GaVC₂ in P6₃mc was studied in PW91, where its computed bandgap energy equals 0.38 eV.

Within PBE0@PBE, the (110) facet of Ca₃BN₃ in P4/mmm (12.6 Å thick film) is found to have a computed bandgap energy of 2.40 eV.

MgSn3PbSe3Te2 in Cm was studied in HSE06@PBE, where its computed bandgap energy equals 0.56 eV.

CrF₂ in P2₁/c was studied in PBE+U, where its computed bandgap energy equals 2.02 eV.